First-principles data

compound	case	method	remark	change in the electron barrier on polarization switching (pointing away from the electrode minus toward it) [eV]
short-circuited Ni(111)/Pca2_1-Hf0.5Zr0.5O2(001)/Ni(111) heterostructure	single-domain ordered-alloy film of 8 cation layers, abrupt interfaces, fcc-Ni coherently strained to the film, cubic fluorite as the polarization reference	PBEsol with a finer k-mesh on r²SCAN+rVV10 geometries	the same calculation in r2SCAN+rVV10 missed its lab check; includes any change in the interface's bonding	-0.67